Computed values

CrFeCoSi (F-43m) / r2SCAN meta-GGA / shear modulus 95.9 GPa / Young's modulus 255 GPa / Poisson ratio 0.33 / density 7.50 g/cm³ / hydrostatic bulk modulus 249 GPa / universal anisotropy index 3.0
HoCuS2 (Pnma) / r2SCAN meta-GGA / electron density of states mass 2.1 m_e / effective density of conduction states at 300 K 7.6e+19 per cm³ / distance to the next conduction band 0.00 eV / hole mass 1.1 m_e / hole density of states mass 1.1 m_e / effective density of valence states at 300 K 3e+19 per cm³
BaMgPd2In4 (Amm2) / r2SCAN meta-GGA / formation energy -0.53 eV per atom
C8H10CdClN5O2S2 (P21) / r2SCAN+rVV10 / bulk over shear modulus 2.17 / longitudinal sound speed 3.83 km/s / transverse sound speed 2.04 km/s / mean sound speed 2.28 km/s / Debye temperature 308 K / minimum lattice thermal conductivity 0.90 W/(m K)